Computed values

LAK on r²SCAN geometries predicts that a Ga atom (bonded to 4 O; 3.45 Å from the defect) at interstitial H (charge -1; as a hydroxyl; nearest metals In at 2.6 Å, In at 2.6 Å, In at 2.8 Å, Zn at 3.1 Å and In at 3.2 Å) in amorphous In-Ga-Zn oxide (In:Ga:Zn = 2:2:1) (remark: such values missed their lab check; a learned potential made the glass; metals trap two of the electrons, and in HSE06 such forms are almost never as stable as charge +1; includes a lasting rearrangement of the glass) has a gallium-71 quadrupolar coupling C_Q of -13.3 MHz. LAK on r²SCAN geometries predicts that a Ga atom (bonded to 4 O; 3.65 Å from the defect) at an O vacancy holding one H (charge -1; as H on metal; the missing O was bonded to 2 In and 1 Ga; nearest metals In at 1.9 Å, In at 2.5 Å, Ga at 3.1 Å, Ga at 3.7 Å and Ga at 3.8 Å) in amorphous InGaZnO4 (remark: such values missed their lab check; a learned potential made the glass; it may ionize in a larger cell; metals trap two of the electrons, and in HSE06 such forms are almost never as stable as charge +1) has a gallium-71 quadrupolar coupling C_Q of -14.6 MHz. r²SCAN gives a Ga atom (bonded to 5 O; 3.72 Å from the defect) at interstitial H (charge -1; as H on metal; nearest metals Ga at 1.6 Å, Ga at 2.0 Å, Ga at 2.7 Å, Ga at 2.8 Å and Ga at 3.2 Å) in amorphous Ga2O3 (remark: such values missed their lab check; a learned potential made the glass; usually not the lowest form at this charge) a gallium-71 quadrupolar coupling C_Q of -9.2 MHz and a quadrupolar asymmetry parameter η_Q of 0.49. LAK on r²SCAN geometries gives a Ga atom (bonded to 5 O at 1.90 to 2.07 Å) in amorphous In-Ga-Zn-O (In:Ga:Zn = 1:3:2) (defect-free, melt-quenched sample 1) (remark: such values missed their lab check; a learned potential made the glass) a gallium-71 quadrupolar coupling C_Q of 19.7 MHz. LAK on r²SCAN geometries gives a Ga atom (bonded to 5 O; 3.47 Å from the defect) at an O vacancy (charge 0; the missing O was bonded to 1 In and 2 Ga; nearest metals Ga at 1.6 Å, Ga at 1.7 Å, In at 2.0 Å, Ga at 3.0 Å and Ga at 3.3 Å) in amorphous In-Ga-Zn oxide (In:Ga:Zn = 1:4:1) (remark: such values missed their lab check; a learned potential made the glass) a gallium-71 quadrupolar coupling C_Q of -9.0 MHz. r²SCAN gives a Ga atom (bonded to 4 O at 1.81 to 1.89 Å) in In-Ga-O in the amorphous phase (In:Ga at. ratio 1:2) (defect-free, melt-quenched sample 1) (remark: such values missed their lab check; a learned potential made the glass) a gallium-71 quadrupolar coupling C_Q of -15.6 MHz and a quadrupolar asymmetry parameter η_Q of 0.29. r²SCAN gives a Ga atom (bonded to 4 O; 3.67 Å from the defect) at interstitial H (charge +1; as a hydroxyl; nearest metals Zn at 2.5 Å, In at 2.5 Å, Zn at 2.7 Å, In at 2.8 Å and Ga at 3.5 Å) in amorphous In-Ga-Zn-O (In:Ga:Zn = 3:1:2) (remark: such values missed their lab check; a learned potential made the glass; includes a lasting rearrangement of the glass) a gallium-71 quadrupolar coupling C_Q of 12.7 MHz and a quadrupolar asymmetry parameter η_Q of 0.44. r²SCAN gives a Ga atom (bonded to 4 O at 1.83 to 1.90 Å) in In-Ga-O in the amorphous phase (In:Ga at. ratio 3:1) (defect-free, melt-quenched sample 1) (remark: such values missed their lab check; a learned potential made the glass) a gallium-71 quadrupolar coupling C_Q of 35.2 MHz and a quadrupolar asymmetry parameter η_Q of 0.18. LAK on r²SCAN geometries gives a Ga atom (bonded to 4 O; 3.71 Å from the defect) at an O vacancy (charge 0; the missing O was bonded to 2 In and 1 Ga; nearest metals Ga at 1.6 Å, In at 1.9 Å, In at 2.6 Å, Zn at 2.7 Å and Zn at 2.9 Å) in amorphous In-Ga-Zn oxide (In:Ga:Zn = 2:1:1) (remark: such values missed their lab check; a learned potential made the glass) a gallium-71 quadrupolar coupling C_Q of -19.6 MHz. LAK on r²SCAN geometries predicts that a Ga atom (bonded to 4 O; 3.39 Å from the defect) at an O vacancy (charge 0; the missing O was bonded to 2 In and 1 Ga; nearest metals In at 1.7 Å, In at 1.8 Å, Ga at 2.4 Å, In at 3.0 Å and Ga at 3.4 Å) in amorphous In-Ga-Zn-O (In:Ga:Zn = 3:2:1) (remark: such values missed their lab check; a learned potential made the glass) has a gallium-71 quadrupolar coupling C_Q of 15.5 MHz. LAK on r²SCAN geometries predicts that a Ga atom (bonded to 4 O; 3.24 Å from the defect) at an O vacancy (charge +2; the missing O was bonded to 1 In, 1 Ga and 2 Zn; nearest metals Zn at 2.3 Å, Zn at 2.3 Å, Ga at 2.9 Å, Ga at 3.2 Å and In at 3.7 Å) in amorphous In-Ga-Zn-O (In:Ga:Zn = 4:2:3) (remark: such values missed their lab check; a learned potential made the glass; includes a lasting rearrangement of the glass) has a gallium-71 quadrupolar coupling C_Q of 23.3 MHz. r²SCAN predicts that a Ga atom (bonded to 4 O; 2.65 Å from the defect) at an O vacancy (charge +2; the missing O was bonded to 3 Ga; nearest metals Ga at 2.1 Å, Ga at 2.6 Å, Ga at 2.7 Å, Ga at 3.1 Å and Ga at 3.4 Å) in In-Ga-O in the amorphous phase (In:Ga at. ratio 1:5) (remark: such values missed their lab check; a learned potential made the glass; includes a lasting rearrangement of the glass) has a gallium-71 quadrupolar coupling C_Q of 14.4 MHz and a quadrupolar asymmetry parameter η_Q of 0.75. r²SCAN gives a Ga atom (bonded to 4 O at 1.79 to 1.86 Å) in Ga-Zn-O in the amorphous phase (Ga:Zn at. ratio 5:1) (defect-free, melt-quenched sample 2) (remark: such values missed their lab check; a learned potential made the glass) a gallium-71 quadrupolar coupling C_Q of -14.8 MHz and a quadrupolar asymmetry parameter η_Q of 0.43. r²SCAN predicts that a Ga atom (with a share of the trapped electrons; neighbours O at 1.86, 1.89 and 1.90 Å; nearest metal Zn at 2.66 Å; 1.41 Å from the defect) at an O vacancy (charge 0; the missing O was bonded to 2 Ga and 1 Zn; nearest metals Ga at 1.4 Å, Ga at 1.6 Å, Zn at 1.7 Å, Ga at 3.1 Å and Ga at 3.5 Å) in amorphous In-Ga-Zn-O (In:Ga:Zn = 1:1:4) (remark: such values missed their lab check; a learned potential made the glass) has a gallium-71 quadrupolar coupling C_Q of 10.8 MHz and a quadrupolar asymmetry parameter η_Q of 0.38. HSE06 on r²SCAN geometries predicts that a Ga atom (bonded to 5 O; to 4 O without the defect; 3.64 Å from the defect) at an O vacancy holding one H (charge -1; as H on metal; the missing O was bonded to 2 Ga and 1 Zn; nearest metals Ga at 1.7 Å, Zn at 1.8 Å, Ga at 2.5 Å, Zn at 3.1 Å and Zn at 3.3 Å) in Ga-Zn-O in the amorphous phase (Ga:Zn at. ratio 1:5) (remark: such values missed their lab check; a learned potential made the glass; metals trap two of the electrons, and in HSE06 such forms are almost never as stable as charge +1) has a gallium-71 quadrupolar coupling C_Q of -27.4 MHz. r²SCAN with semicore states predicts that a Ga atom (bonded to 4 O at 1.80 to 1.93 Å) in Ga-Zn-O in the amorphous phase (Ga:Zn at. ratio 1:1) (defect-free, melt-quenched sample 2) (remark: such values missed their lab check; a learned potential made the glass) has a gallium-71 quadrupolar coupling C_Q of 20.5 MHz.